Compound	Symmetry	Method	Rigidity modulus [GPa]	E [GPa]
orthorhombic SnSrO3	Pnma, orthorhombic	r²SCAN+rVV10	86	221
RhEu3	Pnma, orthorhombic	DFT (r2SCAN)	14	36
AlHf3	P63/mmc, hexagonal	DFT (r2SCAN)	61	155
Li4MnW3O12	P1	r²SCAN+U	59	149
Ca4Tl3O9	C2/m, monoclinic	r²SCAN+rVV10	42	114
Au2Na6Cs	R-3m, rhombohedral	r²SCAN+rVV10	4	11
TaHf15O32	P1, triclinic	DFT (r2SCAN)	102	265
IrNi5	C2/m, monoclinic	DFT (r2SCAN)	106	276
2H-BaNiO3	P63/mmc	DFT (r2SCAN)	29	80
ZrNbSb	I4/mmm	DFT (r2SCAN)	43	116
1T-TiTe2	P-3m1, trigonal	r²SCAN+D4	18	45
MoIr6Sc17O36	P1, triclinic	DFT (r2SCAN)	63	171